{"compound": "Al6P3As2Sb", "space_group": "Pm", "system": "Pb substituting for Al (site 6 of 6), 1 in 12", "method": "DFT (r2SCAN)", "remark": "doubtful", "total spin moment per cell [μB]": 0.334, "largest local spin magnetic moment μ_spin [μB]": 0.040}
{"compound": "Rb2FeSe2O6", "space_group": "R-3m", "system": "neutral vacancy on the selenium sublattice, supercell of 44 atoms", "method": "DFT (r2SCAN)", "remark": "doubtful: the moment doesn't fit the electron count, so bands are partly filled on this k-mesh", "total spin moment per cell [μB]": 19.28, "largest local spin magnetic moment μ_spin [μB]": 3.957}
{"compound": "ordered SnS0.75Se1.25", "space_group": "P3m1", "system": "arsenic incorporated on the selenium sublattice (site 2 of 5), 1-in-15 replacement", "method": "optB88-vdW", "remark": "doubtful: the moment doesn't fit the electron count, so bands are partly filled on this k-mesh", "total spin moment per cell [μB]": 0.745, "largest local spin magnetic moment μ_spin [μB]": 0.197}
{"compound": "trirutile NiTa2O6", "system": "calcium incorporated on the tantalum sublattice, 1-in-8 replacement", "method": "DFT (PBEsol)", "total spin moment per cell [μB]": 5, "largest local spin magnetic moment μ_spin [μB]": 1.188}
{"compound": "TaCl3Br", "space_group": "Immm", "system": "sulfur incorporated on the bromine sublattice, 1-in-8 replacement", "method": "r2SCAN+D3(BJ)-ATM", "total spin moment per cell [μB]": 1, "largest local spin magnetic moment μ_spin [μB]": 0.282}
{"compound": "ordered Mg0.125Zn0.875O", "space_group": "C2/m", "system": "nickel incorporated on the zinc sublattice (site 1 of 4), 1-in-21 replacement", "method": "DFT (r2SCAN)", "total spin moment per cell [μB]": 2, "largest local spin magnetic moment μ_spin [μB]": 1.656}
{"compound": "CrVO4-type PVO4", "space_group": "Cmcm", "system": "Sn substituting for P, 1 in 6", "method": "AM05", "remark": "not the ground state", "total spin moment per cell [μB]": 11, "largest local spin magnetic moment μ_spin [μB]": 1.861}
{"compound": "In2S3", "system": "bromine incorporated on the sulfur sublattice (site 3 of 3) in a sheet, 1-in-12 replacement", "method": "vdW-DF2", "remark": "doubtful", "total spin moment per cell [μB]": 0.310, "largest local spin magnetic moment μ_spin [μB]": 0.057}